Computed values

Task: estimate the r2SCAN+rVV10 result for Y3Si2C2 [Cmmm].
Answer: net magnetic moment μ 0.0 μB per atom